Calculated properties

With r²SCAN+rVV10, we obtain for Ba3Bi2F in Cmcm a universal anisotropic index of 0.36.